Computed values

formula; case; functional; remark; s-orbital spin population in the atom's PAW sphere [electrons]; p component of the local spin magnetization in the PAW sphere [electrons]
amorphous InGaZnO4 (cooled at 3 K/ps); "O atom (neighbours Ga at 1.92 Å (which has 3 O), In at 2.22 Å (6 O), In at 2.24 Å (5 O), In at 2.24 Å (5 O); 2.85 Å from the defect) at an O vacancy holding one H (charge 0; as H on metal; the missing O was bonded to 3 Ga; nearest metals Ga at 1.7 Å, Ga at 1.9 Å, Ga at 2.2 Å, Ga at 3.0 Å and Zn at 3.4 Å)"; HSE06 on r²SCAN geometries; "a learned potential made the glass; this form is never the stable one in HSE06"; 0.004; 0.043